compound & symmetry & functional & result \\
\hline
In4GaNAs4 & I-4 & DFT (PBEsol) & frequency of the lowest Γ-point optical mode (negative values denote imaginary frequencies) 58.43 cm^-1 \\
Ta8AlGaGe2 & P422 & HSE06 hybrid DFT & V/N 16.8 Å3/atom \\